SiO2 glass, one HCl molecule, lowest-energy interstitial site of one cell, centre 3.21 Å from the nearest pristine host atom, shortest contact with the host H···O 2.01 Å, static configuration; r2SCAN+rVV10 (remark: a learned potential made the glass); harmonic wavenumber of the guest with the glass held still (highest mode): 2760 cm-1; harmonic wavenumber of the guest with the glass held still (2nd highest mode): 410 cm-1; harmonic wavenumber of the guest with the glass held still (3rd highest mode): 330 cm-1; harmonic wavenumber of the guest with the glass held still (4th highest mode): 90 cm-1; harmonic wavenumber of the guest with the glass held still (5th highest mode): 80 cm-1; harmonic wavenumber of the guest with the glass held still (6th highest mode): 50 cm-1
amorphous In-Ga oxide (In:Ga = 3:1), O atom (bonded to 3 In and 1 Ga; to 2 In and 1 Ga without the defect; 3.52 Å from the defect) at interstitial H (charge -1; as a hydroxyl; nearest metals In at 2.7 Å, In at 2.7 Å, In at 2.7 Å, Ga at 2.8 Å and In at 3.2 Å); HSE06 on r2SCAN geometries (remark: such values missed their lab check; a learned potential made the glass; metals trap two of the electrons, and in HSE06 such forms are almost never as stable as charge +1; includes a lasting rearrangement of the glass); quadrupole coupling C_Q of ¹⁷O: -4.21 MHz
zinc blende Al0.67Sc0.33N doped with 8.33% Gd on the cation sites, σ = 0, single SQS configuration, Al28Sc16Gd4N48; DFT-LDA (remark: not checked against measurements); lattice constant a: 4.567 Å
loss of one O atom from adsorbed CO2 to the Ir(111) surface, leaving CO* and O*, at an oxygen precoverage of 9.7 atoms per nm², lateral cell area: 1.03 nm²; harmonic transition-state theory on RPBE//rev-vdW-DF2 (remark: the layer rearranges into a higher form than its reference, and a lower one may exist; the search may have missed a lower arrangement of the layer; the reactant is unbound in this method, so this means little); log10 of the forward rate constant in s⁻¹ (200 °C): -15.1; log10 of the forward rate constant in s⁻¹ (300 °C): -10.6; log10 of the forward rate constant in s⁻¹ (400 °C): -7.5
an O vacancy near the interface of amorphous Al2O3 on amorphous InGaZnO4, 0.2 Å into the amorphous InGaZnO4 from interface 1, at a site bonded to 1 Al + 1 Ga + 1 Zn; HSE06 hybrid DFT (remark: one site in one model; a lower structure may be missing; this method missed its lab check); effective correlation energy U (charge +1): -1.18 eV
surface reaction SiH2N(C(CH3)(NCH(CH3)2))(CH(CH3)2)(ads) → iPr-AMD(ads) + SiH2(ads) on δ-Ni2Si(100) with Ni termination (lattice parameters b < a < c), iPr-amd: N,N'-diisopropylacetamidinate; harmonic transition-state theory on rev-vdW-DF2 (remark: this method missed its lab check on barriers); log10 of the forward rate constant in s⁻¹ (200 °C): 7.1; log10 of the forward rate constant in s⁻¹ (300 °C): 8.0; log10 of the forward rate constant in s⁻¹ (400 °C): 8.7; log10 of the backward rate constant in s⁻¹ (300 °C, per site at unit coverages): 8.7
melt-quenched amorphous InGaZnO4 (quench rate 270 K/ps), O atom (bonded to 1 In, 1 Ga and 1 Zn; 2.89 Å from the defect) at an O vacancy (charge 0; the missing O was bonded to 1 In, 1 Ga and 1 Zn; nearest metals Ga at 1.6 Å, In at 2.4 Å, Zn at 2.5 Å, Zn at 2.8 Å and In at 3.0 Å); HSE06 on r2SCAN geometries (remark: such values missed their lab check; a learned potential made the glass; it may ionize in a larger cell); quadrupole coupling C_Q of ¹⁷O: 5.88 MHz
an isolated pair of neutral H and Mg atoms, lowest electronic state found, positive if the Mg end is positive; scalar-relativistic r2SCAN; dipole moment (1.2 Å apart): 0.14 D; dipole moment (1.3 Å apart): 0.34 D; dipole moment (1.4 Å apart): 0.55 D
amorphous In-Zn oxide (In:Zn = 1:3), Zn atom (bonded to 4 O; 3.58 Å from the defect) (the higher in coupling of 2 such) at interstitial H (charge -1; as H on metal; nearest metals Zn at 1.7 Å, Zn at 1.7 Å, Zn at 2.6 Å, Zn at 2.6 Å and Zn at 2.7 Å); LAK on r2SCAN geometries (remark: such values missed their lab check; a learned potential made the glass; usually not the lowest form at this charge); quadrupole coupling C_Q of ⁶⁷Zn: -14.5 MHz
the gas-phase protolysis WF6 + HN(CH3)2 → W(N(CH3)2)F5 + HF; transition-state theory with Eckart tunneling on ωB97M-V//ωB97X-D3(BJ) (remark: this method missed its lab check on rates); log10 of the reaction probability per collision (100 °C, high-pressure limit): -17.1; log10 of the reaction probability per collision (200 °C, high-pressure limit): -14.6; log10 of the reaction probability per collision (300 °C, high-pressure limit): -12.9; log10 of the reaction probability per collision (400 °C, high-pressure limit): -11.7
SiCl4 adsorbed on Si(111), with one CH3 on each top Si atom, coverage 0.87 per nm², intact; r2SCAN+rVV10; shortest nonbonded distance from adsorbate Cl to surface H: 3.12 Å; largest change in Si-Cl bond length on adsorption: 0.001 Å
slab model of the orthorhombic Pca21 ZrO2 (001) surface (free-standing, 6 cation layers), polar axis c, 1×2 cell, with 2 × (OH⁻ added on the positive face and H⁺ added on the negative face), doped with 1 Si for Zr per 53 Å² cell, dopants in the middle layers; r2SCAN+rVV10 (remark: not checked against measurements; sensitive to the arrangement of H; its sign can depend on which middle layer the dopants took); change on doping in the vacuum-level step (polarization's positive face minus polarization's negative face): 0.95 eV